Simulation summary

crystal, system, method, remark, result
α-cristobalite SiO2(101) with 4.9 single Si-OH groups per nm², "reaction O-SnMe(NMe2)2* + O3 → O-Sn(NMe2)2(OOOMe)* (oxidant's insertion; following O-H* + SnMe(NMe2)3 → O-SnMe(NMe2)2* + HNMe2; the grafted Sn is bonded to one O of the surface), periodic surface cell, 1.63 nm²", rev-vdW-DF2//r²SCAN+rVV10, not checked against measurements; the surface has already gained unpaired spins, adsorption energy before reaction (negative if bound) -0.87 eV
otherwise Cl-covered Si(001)-2×1, "reaction Ga(CH3)3(g) → Ga(CH3)2* + CH3* (dissociative adsorption) at the two atoms of one dimer (bare Si and bare Si), 2.36 nm² cell", RPBE//r²SCAN+rVV10, not checked against measurements, adsorption energy before reaction (negative if bound) -0.37 eV; reaction energy (from the separated reactants to the product) -1.89 eV
adsorbate-free Ge(100) reconstructed p(2×2) with buckled dimers, "reaction AlCl3 → AlCl2* + Cl* (dissociative adsorption), periodic surface cell, 1.28 nm²", r²SCAN+rVV10, not checked against measurements, "adsorption energy before reaction (negative if bound) -1.78 eV; reaction energy (from the separated reactants to the product) -1.27 eV; reaction energy (from the separated reactants to the product, at the best site found) -1.41 eV"